Computed values

Formula  Symmetry  Method  Result
Na₆Mo₁₀O₃₃  P1̄  r2SCAN shifted to the HSE06 gap  energy at which direct absorption first reaches 1 per micrometre 4.51 eV; theoretical absorption edge offset above E_g 0.12 eV; energy at which direct absorption first reaches 10 per micrometre 4.81 eV; direct optical absorption coefficient α at λ = 589 nm 0.00 per μm; ideal PCE at 0.5 μm absorber thickness (direct transitions only) 0.0 %
LaTe₂O₅Br  I4/mmm  r2SCAN+rVV10  lanthanum electric field gradient (V_zz) -4.33 ×10²¹ V/m²; η of the EFG at La 0.00; absolute value of eQV_zz/h at the lanthanum nucleus 21.6 MHz; highest ν_NQR(La) 4.62 MHz; bromine electric field gradient (V_zz) -6.44 ×10²¹ V/m²; η of the EFG at Br 0.43